Computed values

| formula | space group | theory | result |
|---|---|---|---|
| KZn(SO4)Cl | P21 | DFT (r2SCAN) | formation energy from the elements -1.77 eV per atom |
| LaGeH | Cmcm | DFT (r2SCAN) | volume per atom 18.5 Å³/atom |
| Na3AuTe | P4/nmm | r²SCAN+rVV10 | formation energy from the elements -0.71 eV per atom |
| PrPd2Si2(102) slab | I4/mmm | DFT (r2SCAN) | surface energy 1.41 J/m^2 |
| LuH | R-3m | DFT-PBEsol | density ρ 9.48 g cm⁻³; DOS at E_F 0.57 per eV per atom |
| PbVO4 | P-3 | DFT (r2SCAN) | calculated E_g^dir 2.73 eV |
| Na2PdPt2Se4 | Fmmm | r²SCAN+rVV10 | total magnetic moment per atom 0.00 Bohr magnetons per atom |
| Ag6BiO8 | Fm-3m | r²SCAN, from the Fermi surface | mean intraband plasma frequency 2.18 eV |
| Li3MgSn4 | P4/mmm | r²SCAN with the coupling to phonons | electronic heat capacity coefficient γ_el (r2SCAN functional) 8.84 mJ/(mol K²) |
| LiCuS | Cmme | r²SCAN+D4 | formation energy from the elements -0.82 eV per atom |
| Tl2SnCl6 | Fm-3m | hybrid DFT (HSE06) | calculated E_g^dir 3.70 eV |
| Li3NbO4 | Pmn21 | GW (G0W0@r²SCAN) | calculated bandgap energy 8.22 eV |